compound & symmetry & case & functional & remark & result \\
\hline
clean (100) surface of MgO & - & surface O atom (bonded to 4 Mg, and to Si of the adsorbate; 0.6 Å above the adsorbate-free surface's top heavy atom) beside intact adsorbed Si2Cl6, coverage 0.71 per nm² & r²SCAN+rVV10 & a bond of the surface opens & smallest bonded O–Mg distance 2.23 Å; longest O–Mg bond length 2.38 Å; length of the O-Si bond to the adsorbed species 1.65 Å \\
XeF₂/Ti(0001), clean surface & - & coverage 0.84 per nm², reacted: split into Xe (unbound) and 2 × F (on Ti), 2 Xe-F bonds opened & vdW-DF2 & the same calculation in r2SCAN+rVV10 missed its lab check & adsorption energy with surface reaction, referenced to the gas-phase molecule (exothermic negative) -9.86 eV \\
Li₂MgTl & Fm3̄m, #225 & r2SCAN structure & PBEsol & - & ballistic conductance per unit area across the (001) plane 0.640 ×10¹⁵ S/m²; ballistic conductance per unit area across the (110) plane 0.665 ×10¹⁵ S/m²; ballistic conductance per unit area across the (111) plane 0.681 ×10¹⁵ S/m² \\
amorphous HfO₂ with 6.7 OH groups per square nanometer & - & reaction O-H* + HfCl4 → O-HfCl3* + HCl (first ligand exchange), 1.19 nm² cell & RPBE//r²SCAN+rVV10 & not checked against measurements; one patch of a glass that a learned potential made & ΔE_ads before reaction (negative if bound) -0.95 eV; reaction energy ΔE, separated reactants → separated products -0.31 eV; reaction energy to the adsorbed product state, referenced to the separated reactants, before desorption -0.30 eV; E_des of the gaseous product -0.01 eV \\